Calculated properties

At the DFT-PBEsol level, the (111) face of awaruite (Ni$_{3}$Fe) (6.0 Å thick film) shows an electron work function of 5.2 eV.
At the PBE0@PBE level, the neutral Ga vacancy (V$_\text{Ga}$) (site 1 of 2) in CaGa$_{4}$O$_{7}$ (C2/c, monoclinic) (simulation box of 24 atoms) shows a calculated HOMO-LUMO energy gap ΔE$_{HL}$ of 2.153 eV, a M$_{tot}$ per cell of 3 Bohr magnetons and a largest atomic spin magnetic moment of 0.455 Bohr magnetons.